Computed values

- baddeleyite (zirconia), Hf–La complex (Hf_{Zr}–La_{Zr}), charge 0, spin 1/2, about C1 symmetry, nucleus: Zr with 7 O at 2.01 to 2.35 Å, 2.12 Å from the atom with the most spin: DFT-HSE06 (remark: a lower, rearranged state exists; the isotropic part is numerically unsure by about 3 MHz; the isotropic part lacks core polarization) isotropic hyperfine parameter a for zirconium-91 15.6 MHz